Simulation summary

- methylated a-SiO2 representing SiOCH, with surface densities of 2.8 nm⁻² for Si-CH3 and 1.4 nm⁻² for OH, Si2Cl6 adsorbed, 1.45 nm² cell: transition-state theory on r²SCAN+rVV10 (remark: not checked against measurements; one patch of a glass that a learned potential made; the slab may have a lower form) Arrhenius activation energy of molecular desorption at 250 °C 0.42 eV, log10 of the attempt frequency for molecular desorption in s⁻¹ at 250 °C 16.8, lg(k_des/s⁻¹), molecular desorption, T = 150 °C 11.7, lg(k_des/s⁻¹), molecular desorption, T = 250 °C 12.7
- bixbyite In2O3 (space group Ia-3), Ag on In's site, C2-symmetric In site, neutral, 1e20 defects/cm³: HSE06 (partly with r²SCAN force constants) + T-matrix and Boltzmann transport (remark: the same calculation in r2SCAN missed its lab check; the change in the bonds probably reaches beyond the atoms calculated) drop in κ_lat at T = 300 K 4.5 %, 1/κ_defective − 1/κ_pristine at 300 K 3.7 m K/kW
- CHC(ads) on Rh(211), 1.07 nm² cell: optB88-vdW//rev-vdW-DF2 E_form per adsorbate (mean, 0.9 nm⁻², reference states CH4(g), H2(g)) 1.61 eV, E_form per adsorbate (mean, 2.8 nm⁻², reference states CH4(g), H2(g)) 1.65 eV, E_form per adsorbate (mean, 3.7 nm⁻², reference states CH4(g), H2(g)) 1.84 eV, E_form per adsorbate (mean, 4.7 nm⁻², reference states CH4(g), H2(g)) 2.02 eV, E_form per adsorbate (mean, 5.6 nm⁻², reference states CH4(g), H2(g)) 2.15 eV, E_form per adsorbate (mean, 6.6 nm⁻², reference states CH4(g), H2(g)) 2.31 eV
- bare Ru(0001), surface Ru atom (bonded to 9 Ru, and to 2 C of the adsorbate; 0.1 Å above the adsorbate-free surface's top heavy atom) beside the adsorbed product of the step Pt(MeCp)Me3 → C9H15Pt* + H* (Pt(MeCp)Me3 dissociates at a C-H bond of the ring's methyl), coverage 0.99 per nm²: r²SCAN on r²SCAN+rVV10 geometries (remark: the product may have lower forms) ground-state partial charge on Ru from Bader analysis 0.04 e, Bader charge of Ru with the core hole (hole charge included) -0.24 e
- bare W(110) slab, inhibitor layer of acetylacetone (enol) (bound by Hacac → C5H7O2* + ½ H2), 1.48 nm² cell, 0.7 molecules per nm²: r²SCAN+rVV10 (remark: this form may be reached only by further steps) Φ 4.38 eV
- β-Si3N4(0001) with 6.0 OH and 6.0 NH per nm², carrying the product of O-H* + MoO2(acac)2 → O-MoO2(acac)* + Hacac, reaction MoO2(acac)* + H2 → MoHO2* + Hacac, 1.50 nm² cell: r²SCAN+rVV10 (remark: not checked against measurements; the slab has a lower form) activation barrier from the adsorbed state 1.27 eV, transition-state energy referenced to the reactants at infinite separation 1.23 eV, reaction energy before product desorption, relative to the separated reactants 0.93 eV, net reaction energy with reactants and products at infinite separation 1.88 eV, product desorption energy 0.95 eV
- gas-phase reaction SiH4 → SiH2 + H2: RPBE//PBE0-D3(BJ) (remark: the same calculation in ωB97M-V missed its lab check on main-group barriers; the saddle lies below the separated products) one-step enthalpy of activation, 298 K 207.3 kJ/mol
- interstitial C at the metastable form of the coincidence interface of Al-terminated θ-CuAl2(001) with N-terminated WC-type TaN(0001), one solute atom per 1.08 nm², matched at 3:15 surface cells, rotated by 15°, TaN strained by 0.1% and -3.7%: DFT-r2SCAN (remark: not checked against measurements; an idealized interface, with no sites tried inside the TaN; the clean interface may be only metastable; a lower structure may exist; the fracture surfaces are metastable; a lower, rearranged form isn't counted; the conductor would break within itself first) energy to move a solute from an interstitial site in bulk CuAl2 to the TaN fracture surface (negative if bound) -0.29 eV
- α-TeO2 (space group P41212), interstitial N: r²SCAN with HSE06 band edges (remark: a lower state may be missing; such peaks were too low in GaN) peak photon energy emitted if electron capture by the +3 charge state is radiative 1.10 eV
- the gas-phase dissociative ionization e⁻ + Ti(SiH3)(OMe)3 → Ti(OMe)3 + SiH3⁺ + 2 e⁻: ωB97M-V//ωB97X-D3(BJ) (remark: not checked against measurements) thermochemical reaction threshold ΔE(0 K) 9.94 eV
- a free-standing (111) film of 8 cation layers cut from polar orthorhombic (Pca21) Hf0.5Zr0.5O2, polar axis c, Hf and Zr in alternate planes, with 4 H2O taken up on each face per 45 Å² cell: one-shot HSE06 on r²SCAN+rVV10 orbitals and geometries (remark: the same calculation in r2SCAN+rVV10 missed its lab check; includes the effect of the field from its faces' net charge) ΔE per adsorbed H2O with respect to the clean film (negative when adsorption is favored) -0.985 eV
- single bismuth adatom on suspended monolayer ZrS2 (1T polytype) without defects, where it lands: r²SCAN+rVV10 (remark: this method missed its lab check) distance from the sheet's mid-plane 3.10 Å
- polar orthorhombic (Pca21) Hf0.5Zr0.5O2 with Y on 6.25% of the cation sites, Sc on 6.25% of the cation sites and compensating vacancies on 3.12% of the O sites, stress-free, one quasi-random Hf14Zr14Y2Sc2O62 cell, single domain, axis 1 the long one and 3 along the polarization as counted from fluorite: r²SCAN+rVV10 (remark: not checked against measurements; the polar phase is strongly distorted) piezoelectric coefficient d31 16.0 pm/V, piezoelectric coefficient d32 -6.3 pm/V, piezoelectric coefficient d15 6.7 pm/V, piezoelectric coefficient d24 24.1 pm/V
- MoS2 (4 layers, stacked AbA BcB CaC AbA), sites lettered from the bottom, anions in capitals, doped by two symmetric gates, carriers at 300 K, atoms held fixed: rev-vdW-DF2 with spin-orbit coupling (remark: not checked against measurements; rough if the carriers fill a light pocket) EF relative to the VBM (ps = 3×10¹³ cm⁻²) -84 meV, EF relative to the VBM (ps = 1×10¹³ cm⁻²) -19 meV, EF relative to the VBM (ps = 0.3×10¹³ cm⁻²) 23 meV, Fermi-level offset EF − Ec at an n-type sheet carrier concentration of 0.3×10¹³ cm⁻² -58 meV, Fermi-level offset EF − Ec at an n-type sheet carrier concentration of 1×10¹³ cm⁻² -24 meV, Fermi-level offset EF − Ec at an n-type sheet carrier concentration of 3×10¹³ cm⁻² 10 meV
- Co at the coincidence interface of Ir(111) with N-terminated TiN(111), most stable site, one solute atom per 1.02 nm², matched at 16:13 surface cells, rotated by 13.9°, TiN strained by 0.8% and 0.8%: DFT-r2SCAN (remark: an idealized interface, with no sites tried inside the TiN) nearest N neighbour distance from the Co solute 2.27 Å, nearest Ir neighbour distance from the Co solute 2.51 Å, nearest Ti neighbour distance from the Co solute 2.91 Å, q_Bader of the Co solute 0.72 e, atomic magnetic moment of the Co solute, Hirshfeld partitioning 1.98 Bohr magnetons, Voronoi polyhedral volume of the Co solute atom 13.7 Å³
- AlB2-type titanium diboride: RPBE cell parameter a 3.049 Å, lattice constant c 3.248 Å; vs experiment: a = 3.028 Å (hexagonal)
- N on O's site with added H near the interface of amorphous Al2O3 on amorphous InGaZnO4, 2.5 Å into the amorphous InGaZnO4 from interface 1: DFT-r2SCAN (remark: one site in one model; shallow levels aren't counted; the passivant doesn't stay bonded at the defect; includes a wider rearrangement of the stack) preferred charge state for a Fermi level at the valence band top of amorphous InGaZnO4 4 e, stable charge state at the CBM of amorphous InGaZnO4 0.00 e
- bare Mo(110) slab, bis(ethylcyclopentadienyl)ruthenium adsorbed on a full inhibitor layer of acetylacetone (enol) (bound by Hacac → C5H7O2* + ½ H2; 3.3 per nm²), 1.54 nm² cell: rev-vdW-DF2//r²SCAN+rVV10 (remark: not checked against measurements) molecular adsorption energy (negative if bound) -0.57 eV
- the gas-phase dissociative ionization e⁻ + Co(CO)2(NO)(PH3) → Co(CO)2(NO)⁺ + PH3 + 2 e⁻: ωB97M-V//ωB97X-D3(BJ) (remark: not checked against measurements; far from the other functionals; spin-contaminated) thermochemical reaction threshold ΔE(0 K) 8.33 eV
- Al-terminated C2/m CuAl(001) with 8.2 O atoms per nm², deposited at random and annealed, mean of 2 samples, cut with its top layer 0.22 Å above the next (Al) layer, termination variant 1, 146 Å² surface cell, cell with β = 125°: PBEsol + Boltzmann transport (remark: the same calculation in r2SCAN missed its lab check on pure metals; the bare face reconstructs in this cell) surface diffuseness 1 − p (0 = fully specular) 0.818, direction-averaged (ρ − ρ_bulk)·d per surface of a thick film 18.97 μΩ cm nm, resistivity increase due to surface scattering times film thickness, per surface, for thick films carrying current along [010] 15.17 μΩ cm nm, resistivity increase due to surface scattering times film thickness, per surface, for thick films carrying current along [100] 22.77 μΩ cm nm
- fluorinated monoclinic ZrO2(-111), with 18.0 F per nm², ligand transfer F* + Hhfac → hfac* + HF, which hands hfac to a top Zr atom (originally bonded to 5 F and 3 O), 1.33 nm² cell: RPBE//r²SCAN+rVV10 (remark: r2SCAN+rVV10 missed its lab check on barriers; a lower path may exist; includes a rearrangement after desorption; the starting site has a lower form; the surface is metastable, as it has a lower form) overall energy barrier, desorption included (largest energy rise from any state to any later state) 2.14 eV
- coincidence interface of Ru(0001) with Al-terminated α-Al2O3(0001), matched at 3:1 surface cells, rotated by 30°, Al2O3 strained by -1.6% and -1.6%: DFT-r2SCAN (remark: this method missed its lab check; an idealized interface) work of adhesion of the interface 1.55 J m⁻²
- SiCl4 adsorption on fluorinated monoclinic HfO2(001), bridging F coverage 7.6 nm⁻², coverage 0.95 per nm², intact: HSE06-D3//r²SCAN+rVV10 (remark: not checked against measurements; one of several forms of this termination; the surface is metastable, as it has a lower form; at best metastable, as a reacted form is lower in r2SCAN+rVV10) adsorbate binding energy Eb (more negative = stronger binding) -0.69 eV
- aqueous reaction H3PO4 + H8O6Si4 (SMILES O[Si]1(O)O[SiH2]O[SiH2]O[SiH2]O1) → Si(OH)2(OP(O)(OH)2)(OSiH2OSiH2OSiH2OH), undissociated molecules at 1 mol/L in pure water, no explicit solvent: r²SCAN-D4/SMD//B3LYP-D4 (remark: checked against only a few measurements) Gibbs free energy of reaction at 25 °C 19.2 kJ/mol